Calculations on a substitutional Zn impurity at the Co site (Zn_Co) in NiCoHfSi₂ (space group C2/m, no. 12) (1 in 6) with PBEsol (remark: doubtful) yield a total spin magnetic moment of the cell of 0.761 μ_B.

Calculations on a substitutional Pb impurity at the In site (Pb_In) in GaInS₂ (space group R3m, no. 160) (1 in 7) with PBE+D3(BJ) yield a lattice constant a of 3.749 Å, a lattice parameter c of 23.74 Å, a ⟨dNN⟩ (dopant site, 4-fold coordination) of 2.709 Å and a volume change per atom of 1.582 %.

Calculations on NaNCO (space group Cm, no. 8) with PBE yield a volume per atom of 15 Å³ per atom.

Calculations on Bi substituting for Si in CoNiSi (space group F-43m) (1 in 8) with PBEsol yield a DOS within ~0.4 eV of EF of 1.288 states/eV per atom, a DOS spin polarization near EF of -52.53 % and a largest on-site spin moment of 1.247 μ_B.

With r2SCAN, we obtain for SnSi₄Ge₅ (space group Cm, no. 8) a lattice constant a of 13.25 Å, a lattice parameter b of 3.994 Å and a lattice parameter c of 9.789 Å.

With PBE, we obtain for a neutral In vacancy (V_In) (next to 1 P and 3 Sb) in AlIn₃P₂Sb₂ (space group R3m, no. 160) (32-atom cell, from the pure elements) (remark: doubtful: it includes the strain energy of another functional's geometry) a defect formation enthalpy ΔHf of 0.5 eV.

Calculations on HfZrO4 (space group P21/c) with SevenNet-0 (machine-learned potential) yield a volume per atom of 13 Å³ per atom.

With PBE, we obtain for PbSbAsO₆ (space group P312, no. 149) a reciprocal of the direction-averaged inverse hole effective mass of 0.675 m0, a shear modulus (VRH average) of 47.47 GPa, a Hill-averaged Young's modulus of 123.4 GPa, a Γ-point frequency of the computational cell's topmost phonon branch of 653.5 cm-1, a ΔE_mix vs. P-31m PbSb₂O₆ and P-31m PbAs₂O₆ of 12.95 meV/atom and a ν_VRH of 0.300.

With rVV10, we obtain for Ga₄Se₃S (space group Cm, no. 8) an E_form of -0.6 eV atom⁻¹.

Calculations on the (111) surface of fluorite CdF2 (space group Fm-3m) (12.5 Å film) with revTPSS (remark: doubtful: it includes the strain energy of another functional's geometry) yield a surface energy σ of 0.3 J/m².

Calculations on a neutral Pt antisite on the Ni site (Pt_Ni) (site 3 of 3) in Ni₃PtSi₄ (space group Pm, no. 6) (32-atom cell) with r2SCAN yield a DOS within ~0.4 eV of EF of 0.254 states/eV per atom.

Calculations on a neutral Sc vacancy (V_Sc) (site 1 of 2) in AlSc₄N₅ (space group C2/m, no. 12) (30-atom cell) with PBEsol (remark: doubtful) yield a total spin magnetic moment of the cell of 0.282 μ_B and a largest on-site spin moment of 0.040 μ_B.

Calculations on a 2D sheet of Ga₂TeSe (space group P6₃mc, no. 186) (4 layers) with r²SCAN+D3(BJ) (remark: doubtful) yield a CBM depth below vacuum of 3.6 eV.

With PBEsol, we obtain for a substitutional Bi impurity at the Ge site (Bi_Ge) (site 3 of 3) in Ge₃Si (space group C2/m, no. 12) (16.7% Bi) a lattice constant a of 13.77 Å, a lattice parameter b of 4.050 Å, a lattice parameter c of 7.106 Å, a ⟨dNN⟩ (dopant site, 4-fold coordination) of 2.736 Å and a volume change per atom of 9.959 %.

With PBE, we obtain for Sn2Si5Ge (space group P3m1) an E_form of 0.1 eV atom⁻¹.

Calculations on the (0001) facet of Ga₃Ni₂ (space group P-3m1, no. 164) (9.8 Å film) with PBEsol yield a theoretical bandgap of 0.0 eV.